LAK run on Cd5Mg3S7Se (space group R3m) (remark: doubtful: it includes the strain energy of another functional's geometry) finished: formation energy = -1.19 eV/atom